monoclinic Ga2O3, calculated under the RTA at a temperature of 300 K by HSE06 (partly with r2SCAN force constants) + Boltzmann transport (3- and 4-phonon and isotope scattering) → phonon mean free path (below which 10% of the heat is carried) 4.8 nm, phonon mean free path (below which 50% of the heat is carried) 75 nm, phonon mean free path (below which 90% of the heat is carried) 780 nm